SrDyCuSe$_{3}$ in Pnma (face: (0 0 1)) was studied in a search for surface states (r²SCAN) (remark: 4f levels left out), where its calculated band gap at the surface equals 1.10 eV.
Sr$_{2}$CdBi$_{2}$ in Cmc2$_{1}$ was studied in HSE06, where its calculated min. direct gap equals 0.47 eV.
Within a search for surface states (r²SCAN), SrThN$_{2}$ in R$\bar{3}$m is found to have a calculated surface E$_{g}$ with a semi-local functional of 1.23 eV.
CuAuIn$_{2}$Te$_{2}$Se$_{2}$ in C2 was studied in HSE06, where its calculated bandgap equals 0.32 eV.
Within r2SCAN, La3Pd4Ga4 in Immm is found to have a mean atomic volume of 21.5 Å³/atom.
Pb$_{3}$Tb$_{14}$Se$_{24}$ in C2 was studied in HSE06 (remark: 4f levels left out), where its calculated min. direct gap equals 2.55 eV.
the Zn$_{12}$Ge$_{5}$SiO$_{24}$(10$\bar{2}$) surface in P1 was studied in r2SCAN, where its surface energy γ equals 1.17 J/m².
Within r²SCAN+U, Th2S3-type Ti$_{2}$O$_{3}$ in Pnma is found to have a calculated min. direct gap of 0.88 eV.
Within PBEsol, TiAs$_{2}$ in Pnnm is found to have a D$_{calc}$ of 6.57 g/cc, a formation energy with respect to competing phases of -56 meV atom⁻¹ and a DOS at the Fermi level of 0.21 per eV per atom.
Within r²SCAN+rVV10, Zn$_{2}$Ni(BC$_{4}$N$_{4}$)$_{3}$(CN)$_{4}$ in P3m1 is found to have a G of 6 GPa and an elastic modulus of 15 GPa.
Within r2SCAN, CsHf2Sb3O12 in R-3c is found to have a D$_{calc}$ of 5.31 g/cc, a formation energy with respect to competing phases of 160 meV atom⁻¹ and a cohesive energy per atom of 5.24 eV/atom.
Within RPBE, the (10-10) surface of SrZnOSe in P63mc is found to have a RPBE ΔE$_{ads}$(*H) of 0.55 eV.
Within RPBE, Mg$_{5}$AgGa$_{2}$ in Pbam is found to have a RPBE ΔE$_{ads}$(*Cl) of -1.754 eV.
Within PBEsol, perovskite SrIrO$_{3}$ in Pnma is found to have a mean atomic volume of 12.1 Å³/atom.
Within the study of a defect (r²SCAN+rVV10, against HSE06's band edges, with one trapped carrier's self-interaction removed), V$_{Au}$ in CsAuTe in Pmma is found to have a defect formation energy E$_{f}$ (E$_{F}$ at midgap, most favorable chemical potentials) of 0.33 eV.
Within r²SCAN+rVV10, neutral V$_{Te}$ in LaBi$_{3}$Te$_{6}$ in R3m (under tellurium-rich conditions) is found to have a defect formation energy of 1.83 eV.